Computed values

dimerized Si(100)-(2×1) slab with one Si–OH and one Si–H bond per dimer (all Si–OH on the same side of the row), band of the skeletal bend at Mo bonded to four O (mixed with the motion of the slab's own bonds; one mode per cell) at the reacting site after the step O-H* + O-MoO2Cl* → (O)2MoO2* + HCl (earlier: MoO2Cl2 binds at O-H and loses Cl as HCl), in-plane cell area of 1.2 nm² / PBEsol (remark: not checked against measurements; the product may have lower forms; less sure, as it couples to atoms that were held; rough, from few k-points) / infrared intensity (per cell, summed over both in-plane directions) 1.7 km/mol